Simulation summary

When NaYAsBr (R3m) (pressure: 2 GPa) is calculated with LDA, the volume is 24.0 Å³ per atom.